r2SCAN+rVV10 run on Co2Se3Zr (space group P21/m, No. 11) finished: magnetic moment = 0.0 μB per atom
r2SCAN run on Ag2CdS3SeSi (space group Cm, No. 8) finished: magnetic moment = 0.0 μB per atom
r2SCAN run on Mn4N3 (space group C2/m, No. 12) finished: magnetic moment = 0.0 μB per atom
PBEsol run on AcFe2Ge2 (space group I4/mmm, No. 139) finished: magnetic moment = 0.0 μB per atom
r2SCAN run on GaNbO6W (space group P4/nmm, No. 129) finished: magnetic moment = 0.0 μB per atom
r2SCAN run on AsNSr3 (space group Pnma, No. 62) finished: magnetic moment = 0.0 μB per atom
r2SCAN+rVV10 run on Co2MoNbS6 (space group P3m1, No. 156) finished: magnetic moment = 0.0 μB per atom
r2SCAN+rVV10 run on N5Nb2SrTi (space group P21/m, No. 11) finished: magnetic moment = 0.0 μB per atom
r2SCAN+rVV10 run on IrO5W (space group Pnma, No. 62) (remark: the magnetic order is undecided) finished: magnetic moment = 0.0 μB per atom
r2SCAN run on Zr2Sb2O7 (space group C2/c) finished: magnetic moment = 0.0 μB per atom
r2SCAN run on CaNi4Si4 (space group I4/m) finished: magnetic moment = 0.0 μB per atom
r2SCAN run on B4F28Li4Si3 (space group I-43m, No. 217) finished: magnetic moment = 0.0 μB per atom
vdW-DF3-opt2 run on tin selenide (SnSe) (space group P213, No. 198) finished: magnetic moment = 0.0 μB per atom
r2SCAN run on MgS (space group F-43m) finished: magnetic moment = 0.0 μB per atom
r2SCAN run on silver aluminum sulfide (AgAlS2) (space group P3m1, No. 156) finished: magnetic moment = 0.0 μB per atom
r2SCAN+rVV10 run on NbSn3Te5 (space group P1, No. 1) finished: magnetic moment = 0.0 μB per atom